With scalar-relativistic Hartree-Fock, we obtain for a pair of neutral Br and Xe atoms in vacuum (ΔE = E_pair − ΣE_atom, lowest electronic state identified) (remark: not checked against measurements) an interaction potential at an internuclear distance of 1.3 Å of 82.65 eV, an interaction potential at an internuclear distance of 1.4 Å of 58.17 eV, an interaction potential at an internuclear distance of 1.5 Å of 41.15 eV, an interaction potential at an internuclear distance of 1.6 Å of 29.41 eV, an interaction potential at an internuclear distance of 1.8 Å of 15.59 eV and an interaction potential at an internuclear distance of 2 Å of 8.311 eV.